Computed values

With r2SCAN+rVV10, we obtain for the reaction Zn-O + H2O → Zn-OH + H-O of one molecule with one Zn-O bond in glassy Zn₂SiO₄ (at one 1.9 Å bond picked as typical, with the attacked Zn bonded to 4 O, and the leaving O to 1 Si and 2 Zn at angles of 113° and 119° to the bond, at the transition state) (remark: a learned potential made the glass; other bonds change too; the attacked bond doesn't fully break; a higher saddle may lie on the way) a Bader charge on the attacked Zn atom of 1.35 e, a Bader effective charge of the departing O atom of -1.39 e, an atoms-in-molecules (AIM) net charge of the molecule's oxygen of -1.28 e and a net atomic charge of the transferred H from Bader analysis of 0.59 e.

Calculations on the reaction Zn-O + H2O → Zn-OH + H-O of one molecule with one Zn-O bond in glassy InGaZnO₄ (at one 2.05 Å bond picked for a low transition state, with the attacked Zn bonded to 4 O, and the leaving O to 2 Ga and 2 Zn at angles of 99°, 113° and 126° to the bond, in the product) with r2SCAN+rVV10 (remark: a learned potential made the glass; other bonds change too) yield a Bader charge on the attacked Zn atom of 1.30 e, a Bader effective charge of the departing O atom of -1.34 e, an atoms-in-molecules (AIM) net charge of the molecule's oxygen of -1.30 e and a net atomic charge of the transferred H from Bader analysis of 0.65 e.